Simulation summary

DFT-r2SCAN run on θ-Fe4Al13 in C2/m, No. 12 (remark: metallic, and in good metals electrons carry most of the heat) finished: bulk over shear modulus = 1.50, longitudinal sound speed = 7.77 km/s, transverse sound speed = 4.62 km/s, mean sound speed = 5.11 km/s, Debye temperature = 630 K, minimum lattice thermal conductivity = 1.6 W/(m K)